Calculations on In2SnS in I-42d (at 600 K) with r2SCAN+rVV10 yield a lattice contribution to the thermal conductivity parallel to a of 1.9 W m-1 K-1, a lattice thermal conductivity along the b axis of 1.9 W m-1 K-1 and a lattice thermal conductivity along the c axis of 1.8 W m-1 K-1. With r2SCAN, we obtain for α-B₂O₃ a slope of ω(P) for the highest-energy phonon of -0.6 cm-1/GPa, a Grüneisen parameter γi of the highest-wavenumber mode of -0.02, a lowest Grüneisen parameter among modes from 50 cm-1 upward of -0.53 and a bulk modulus B of 43 GPa. Experimentally, B2O3 (amorphous) has a bulk modulus of 12.1 GPa (293 K).